{"compound": "the reaction W(C6H6)2(g) + 2 SiH4(g) → WSi2(s) + 6 C2H2(g) + 4 H2(g)", "method": "rev-vdW-DF2", "remark": "this method missed its lab check, putting depositions too far uphill", "electronic energy of reaction [eV]": 10.42, "reaction free energy ΔG(T = 200 °C, pi = 1 bar for each gas) [eV]": 4.65, "reaction free energy ΔG(T = 300 °C, pi = 1 bar for each gas) [eV]": 3.58, "reaction free energy ΔG(T = 400 °C, pi = 1 bar for each gas) [eV]": 2.49}
{"compound": "reaction MoO2(acac)2(g) + 12/7 Al(CH3)3(g) → Mo(s) + 12/7 Al(acac)(CH3)2(g) + 2/7 Hacac(g) + 3/7 CHCCCH(g) + 2 H2O(g)", "system": "Hacac: acetylacetone (enol), acac: acetylacetonate", "method": "RPBE//rev-vdW-DF2", "remark": "this method missed its lab check, putting depositions too far uphill", "electronic energy of reaction [eV]": -0.33, "reaction free energy ΔG(T = 200 °C, pi = 1 bar for each gas) [eV]": -1.34, "reaction free energy ΔG(T = 300 °C, pi = 1 bar for each gas) [eV]": -1.55, "reaction free energy ΔG(T = 400 °C, pi = 1 bar for each gas) [eV]": -1.76}
{"compound": "reaction [Al(N(CH3)2)3]2(g) + 1/2 [RhCl3]2(g) → RhAl(s) + AlCl3(g) + 6 CH3NCH2(g) + 3 H2(g)", "method": "optB88-vdW//rev-vdW-DF2", "remark": "this method missed its lab check, putting depositions too far uphill", "electronic energy of reaction [eV]": 4.14, "reaction free energy ΔG(T = 200 °C, pi = 1 bar for each gas) [eV]": -3.24, "reaction free energy ΔG(T = 300 °C, pi = 1 bar for each gas) [eV]": -4.54, "reaction free energy ΔG(T = 400 °C, pi = 1 bar for each gas) [eV]": -5.84}
{"compound": "reaction CoCp2(g) + 5 H2(g) → Co(s) + 2 CH3CHCH2(g) + 2 C2H4(g)", "method": "RPBE//rev-vdW-DF2", "remark": "this method missed its lab check, putting depositions too far uphill", "electronic energy of reaction [eV]": -2.65, "reaction free energy ΔG(T = 200 °C, pi = 1 bar for each gas) [eV]": -1.31, "reaction free energy ΔG(T = 300 °C, pi = 1 bar for each gas) [eV]": -1.20, "reaction free energy ΔG(T = 400 °C, pi = 1 bar for each gas) [eV]": -1.07}
{"compound": "reaction TiCl4(g) + 1/2 Si2Cl6(g) + 7/2 H2(g) → TiSi(s) + 7 HCl(g)", "method": "optB88-vdW//rev-vdW-DF2", "remark": "this method missed its lab check, putting depositions too far uphill", "electronic energy of reaction [eV]": 5.93, "reaction free energy ΔG(T = 200 °C, pi = 1 bar for each gas) [eV]": 4.54, "reaction free energy ΔG(T = 300 °C, pi = 1 bar for each gas) [eV]": 4.25, "reaction free energy ΔG(T = 400 °C, pi = 1 bar for each gas) [eV]": 3.96}
{"compound": "the reaction Ir(CH2CHCHCH2)Cp(g) + 9 HCOOH(g) → Ir(s) + 18 CO(g) + 29/2 H2(g)", "method": "rev-vdW-DF2", "remark": "this method missed its lab check, putting depositions too far uphill", "electronic energy of reaction [eV]": 20.42, "reaction free energy ΔG(T = 200 °C, pi = 1 bar for each gas) [eV]": 1.77, "reaction free energy ΔG(T = 300 °C, pi = 1 bar for each gas) [eV]": -1.34, "reaction free energy ΔG(T = 400 °C, pi = 1 bar for each gas) [eV]": -4.47}
{"compound": "reaction 20 CuAl2(s) + [Al(N(CH3)2)3]2(g) → 4 Al4C3(s) + 20 CuAl(s) + 6 AlN(s) + 18 H2(g)", "method": "optB88-vdW//rev-vdW-DF2", "remark": "this method missed its lab check, putting depositions too far uphill", "electronic energy of reaction [eV]": -16.88, "reaction free energy ΔG(T = 200 °C, pi = 1 bar for each gas) [eV]": -28.82, "reaction free energy ΔG(T = 300 °C, pi = 1 bar for each gas) [eV]": -30.45, "reaction free energy ΔG(T = 400 °C, pi = 1 bar for each gas) [eV]": -32.11}
{"compound": "reaction MoF6(g) + 7 SiH2I2(g) → MoSi2(s) + 3/2 SiF4(g) + 7/2 SiI4(g) + 7 H2(g)", "method": "optB88-vdW//rev-vdW-DF2", "remark": "this method missed its lab check, putting depositions too far uphill", "electronic energy of reaction [eV]": -7.56, "reaction free energy ΔG(T = 200 °C, pi = 1 bar for each gas) [eV]": -9.04, "reaction free energy ΔG(T = 300 °C, pi = 1 bar for each gas) [eV]": -9.31, "reaction free energy ΔG(T = 400 °C, pi = 1 bar for each gas) [eV]": -9.60}
{"compound": "reaction Ni(EtCp)2(g) + 2 SiH4(g) → NiSi2(s) + 2 cyclo[C(CCH2)CHCHCHCH](g) + 7 H2(g)", "method": "RPBE//rev-vdW-DF2", "remark": "this method missed its lab check, putting depositions too far uphill", "electronic energy of reaction [eV]": 3.71, "reaction free energy ΔG(T = 200 °C, pi = 1 bar for each gas) [eV]": -0.75, "reaction free energy ΔG(T = 300 °C, pi = 1 bar for each gas) [eV]": -1.50, "reaction free energy ΔG(T = 400 °C, pi = 1 bar for each gas) [eV]": -2.26}
{"compound": "reaction Rh(acac)3(g) + 1/2 (CH3)3CNH2(g) → Rh(s) + 3 Hacac(g) + 1/2 CH3CCH(g) + 1/2 HCN(g)", "system": "Hacac: acetylacetone (enol), acac: acetylacetonate", "method": "rev-vdW-DF2", "remark": "this method missed its lab check, putting depositions too far uphill", "electronic energy of reaction [eV]": 1.90, "reaction free energy ΔG(T = 200 °C, pi = 1 bar for each gas) [eV]": -0.56, "reaction free energy ΔG(T = 300 °C, pi = 1 bar for each gas) [eV]": -1.02, "reaction free energy ΔG(T = 400 °C, pi = 1 bar for each gas) [eV]": -1.46}
{"compound": "reaction 1/2 [RuCl2(CO)3]2(g) → Ru(s) + Cl2(g) + 3 CO(g)", "method": "RPBE//rev-vdW-DF2", "remark": "this method missed its lab check, putting depositions too far uphill", "electronic energy of reaction [eV]": 4.45, "reaction free energy ΔG(T = 200 °C, pi = 1 bar for each gas) [eV]": 1.81, "reaction free energy ΔG(T = 300 °C, pi = 1 bar for each gas) [eV]": 1.31, "reaction free energy ΔG(T = 400 °C, pi = 1 bar for each gas) [eV]": 0.82}
{"compound": "the reaction 1/3 [CuI]3(g) → Cu(s) + 1/2 I2(g)", "method": "optB88-vdW//rev-vdW-DF2", "remark": "this method missed its lab check, putting depositions too far uphill", "electronic energy of reaction [eV]": 0.14, "reaction free energy ΔG(T = 200 °C, pi = 1 bar for each gas) [eV]": 0.12, "reaction free energy ΔG(T = 300 °C, pi = 1 bar for each gas) [eV]": 0.12, "reaction free energy ΔG(T = 400 °C, pi = 1 bar for each gas) [eV]": 0.12}
{"compound": "reaction 2 CoAl(s) + Co(CH2CHCH2)(CO)3(g) → Al2O3(s) + 3 Co(s) + 19/4 C(s) + 5/4 CH4(g)", "method": "rev-vdW-DF2", "remark": "this method missed its lab check, putting depositions too far uphill", "electronic energy of reaction [eV]": -10.72, "reaction free energy ΔG(T = 200 °C, pi = 1 bar for each gas) [eV]": -10.01, "reaction free energy ΔG(T = 300 °C, pi = 1 bar for each gas) [eV]": -9.86, "reaction free energy ΔG(T = 400 °C, pi = 1 bar for each gas) [eV]": -9.70}
{"compound": "reaction Ru(tmm)(CO)3(g) + 4 SiHCl3(g) → RuSi(s) + 3 SiCl4(g) + 2 C2H2(g) + 3 CO(g) + 3 H2(g)", "system": "tmm: trimethylenemethane", "method": "r2SCAN+rVV10//rev-vdW-DF2", "remark": "this method missed its lab check, putting depositions too far uphill", "electronic energy of reaction [eV]": 6.16, "reaction free energy ΔG(T = 200 °C, pi = 1 bar for each gas) [eV]": 1.80, "reaction free energy ΔG(T = 300 °C, pi = 1 bar for each gas) [eV]": 1.02, "reaction free energy ΔG(T = 400 °C, pi = 1 bar for each gas) [eV]": 0.24}
{"compound": "reaction TiCl4(g) + Si2Cl6(g) + 5 H2(g) → TiSi2(s) + 10 HCl(g)", "method": "rev-vdW-DF2", "remark": "this method missed its lab check, putting depositions too far uphill", "electronic energy of reaction [eV]": 7.47, "reaction free energy ΔG(T = 200 °C, pi = 1 bar for each gas) [eV]": 5.33, "reaction free energy ΔG(T = 300 °C, pi = 1 bar for each gas) [eV]": 4.88, "reaction free energy ΔG(T = 400 °C, pi = 1 bar for each gas) [eV]": 4.45}
{"compound": "the reaction Ir(acac)3(g) + AlCl3(g) + 12 H2(g) → IrAl(s) + 15/2 C2H4(g) + 3 HCl(g) + 6 H2O(g)", "system": "acac: acetylacetonate", "method": "rev-vdW-DF2", "remark": "this method missed its lab check, putting depositions too far uphill", "electronic energy of reaction [eV]": 1.53, "reaction free energy ΔG(T = 200 °C, pi = 1 bar for each gas) [eV]": -0.63, "reaction free energy ΔG(T = 300 °C, pi = 1 bar for each gas) [eV]": -1.33, "reaction free energy ΔG(T = 400 °C, pi = 1 bar for each gas) [eV]": -1.99}
{"compound": "reaction 2 [IrCl3]2(g) + 18 SiH2I2(g) → Ir4Si5(s) + 9 SiI4(g) + 4 SiHCl3(g) + 16 H2(g)", "method": "r2SCAN+rVV10//rev-vdW-DF2", "remark": "this method missed its lab check, putting depositions too far uphill", "electronic energy of reaction [eV]": -24.97, "reaction free energy ΔG(T = 200 °C, pi = 1 bar for each gas) [eV]": -28.22, "reaction free energy ΔG(T = 300 °C, pi = 1 bar for each gas) [eV]": -28.79, "reaction free energy ΔG(T = 400 °C, pi = 1 bar for each gas) [eV]": -29.40}
{"compound": "the reaction Pt(CH2CHCH2)2(g) + 1/3 Si3H8(g) → PtSi(s) + 2 CH3CHCH2(g) + 1/3 H2(g)", "method": "optB88-vdW//rev-vdW-DF2", "remark": "this method missed its lab check, putting depositions too far uphill", "electronic energy of reaction [eV]": -3.39, "reaction free energy ΔG(T = 200 °C, pi = 1 bar for each gas) [eV]": -4.01, "reaction free energy ΔG(T = 300 °C, pi = 1 bar for each gas) [eV]": -4.16, "reaction free energy ΔG(T = 400 °C, pi = 1 bar for each gas) [eV]": -4.31}
{"compound": "reaction Ni(EtCp)2(g) + Al(CH3)3(g) → NiAl(s) + 2 cyclo[C(CHCH3)CHCHCHCH](g) + 3/8 CH3CCH(g) + H2(g) + 15/8 CH4(g)", "method": "RPBE//rev-vdW-DF2", "remark": "this method missed its lab check, putting depositions too far uphill", "electronic energy of reaction [eV]": -0.46, "reaction free energy ΔG(T = 200 °C, pi = 1 bar for each gas) [eV]": -2.60, "reaction free energy ΔG(T = 300 °C, pi = 1 bar for each gas) [eV]": -2.99, "reaction free energy ΔG(T = 400 °C, pi = 1 bar for each gas) [eV]": -3.38}
{"compound": "reaction 2 RuCl4(g) + 14 SiH3Cl(g) → Ru2Si3(s) + 11 SiCl2(g) + 21 H2(g)", "method": "RPBE//rev-vdW-DF2", "remark": "this method missed its lab check, putting depositions too far uphill", "electronic energy of reaction [eV]": 2.21, "reaction free energy ΔG(T = 200 °C, pi = 1 bar for each gas) [eV]": -8.17, "reaction free energy ΔG(T = 300 °C, pi = 1 bar for each gas) [eV]": -10.08, "reaction free energy ΔG(T = 400 °C, pi = 1 bar for each gas) [eV]": -12.02}
{"compound": "reaction CoH(PF3)4(g) + SiH3CH3(g) → CoSi(s) + 4 PF3(g) + 3/2 H2(g) + CH4(g)", "method": "optB88-vdW//rev-vdW-DF2", "remark": "this method missed its lab check, putting depositions too far uphill", "electronic energy of reaction [eV]": 0.65, "reaction free energy ΔG(T = 200 °C, pi = 1 bar for each gas) [eV]": -2.67, "reaction free energy ΔG(T = 300 °C, pi = 1 bar for each gas) [eV]": -3.31, "reaction free energy ΔG(T = 400 °C, pi = 1 bar for each gas) [eV]": -3.93}
{"compound": "reaction Co(acac)2(g) + AlI3(g) → CoAl(s) + 2 CH3CHCH2(g) + 11/3 CO(g) + 3/2 I2(g) + 1/3 CH4(g) + 1/3 H2O(g)", "system": "acac: acetylacetonate", "method": "RPBE//rev-vdW-DF2", "remark": "this method missed its lab check, putting depositions too far uphill", "electronic energy of reaction [eV]": 4.66, "reaction free energy ΔG(T = 200 °C, pi = 1 bar for each gas) [eV]": -0.12, "reaction free energy ΔG(T = 300 °C, pi = 1 bar for each gas) [eV]": -1.02, "reaction free energy ΔG(T = 400 °C, pi = 1 bar for each gas) [eV]": -1.91}
{"compound": "reaction 10 Mo(s) + (CH3)3CNH2(g) → 4 Mo2C(s) + Mo2N(s) + 11/2 H2(g)", "method": "optB88-vdW//rev-vdW-DF2", "remark": "not checked against measurements", "electronic energy of reaction [eV]": -0.90, "reaction free energy ΔG(T = 200 °C, pi = 1 bar for each gas) [eV]": -4.63, "reaction free energy ΔG(T = 300 °C, pi = 1 bar for each gas) [eV]": -5.13, "reaction free energy ΔG(T = 400 °C, pi = 1 bar for each gas) [eV]": -5.66}
{"compound": "conversion of 2 Ni(CO)4 and 3 SiH2I2 gas molecules into one formula unit of solid Ni2Si plus 2 SiHI3, 8 CO and 2 H2 in the gas phase", "method": "rev-vdW-DF2", "remark": "this method missed its lab check, putting depositions too far uphill", "electronic energy of reaction [eV]": 3.84, "reaction free energy ΔG(T = 200 °C, pi = 1 bar for each gas) [eV]": -0.88, "reaction free energy ΔG(T = 300 °C, pi = 1 bar for each gas) [eV]": -1.78, "reaction free energy ΔG(T = 400 °C, pi = 1 bar for each gas) [eV]": -2.66}